Computed values

(010)-oriented m-ZrO<sub>2</sub> surface, 5.2 Å thin film by PET-OMat-S (machine-learned potential) → γ<sub>surf</sub> 2.15 J m⁻²; vs experiment: ZrO2 (monoclinic, P21/c): mean surface energy = 2.9 J/m² (surface enthalpy, hydrated surface, averaged over facets, calorimetry on nanoparticles)
(11-20)-oriented ordered InP<sub>0.4</sub>As<sub>0.6</sub> surface in No. 160, 4.2 Å thin film by MACE-MPA-0+D3(BJ) (machine-learned potential) → γ<sub>surf</sub> 0.62 J m⁻²
RhGe in Pnma, (001) surface, 6.5 Å film by PBE → γ<sub>surf</sub> 1.43 J m⁻²
(010)-oriented ordered GeS<sub>0.5</sub>Te<sub>0.5</sub> surface in No. 8, 6.0 Å thin film by TPSS (remark: doubtful: it includes the strain energy of another functional's geometry) → γ<sub>surf</sub> 0.31 J m⁻²
(010)-oriented monoclinic KO<sub>3</sub>Cl surface, 8.4 Å thin film by revTPSS (remark: doubtful: it includes the strain energy of another functional's geometry) → γ<sub>surf</sub> 0.16 J m⁻²
(110)-oriented Nb surface in No. 229, 18.5 Å thin film by SevenNet-l3i5 (machine-learned potential) → γ<sub>surf</sub> 1.99 J m⁻²; vs experiment: Nb (Im-3m): mean surface energy = 2.1 J/m² (high temperature, near melting point)
(001)-oriented orthorhombic KO<sub>4</sub>Cl surface, 7.3 Å thin film by PBE+D3(BJ) (remark: doubtful: it includes the strain energy of another functional's geometry) → γ<sub>surf</sub> 0.20 J m⁻²
(100)-oriented In<sub>3</sub>Sc<sub>2</sub>YN<sub>6</sub> surface in No. 12, 9.8 Å thin film by MACE-MPA-0+D3(BJ) (machine-learned potential) → γ<sub>surf</sub> 2.39 J m⁻²
(001)-oriented scheelite-type WPbO<sub>4</sub> surface, 6.1 Å thin film by PET-OMAD-S (machine-learned potential) → γ<sub>surf</sub> 0.25 J m⁻²
CaBe2As2 in P-3m1, (11-20) surface, 5.8 Å film by PET-OMat-S+D3(BJ) (machine-learned potential) → γ<sub>surf</sub> 1.01 J m⁻²
(0001)-oriented β-Ge<sub>3</sub>N<sub>4</sub> surface, 7.7 Å thin film by PBEsol → γ<sub>surf</sub> 2.17 J m⁻²
α-cristobalite GeO2 in P41212, (100) surface, 5.0 Å film by PBE → γ<sub>surf</sub> 0.45 J m⁻²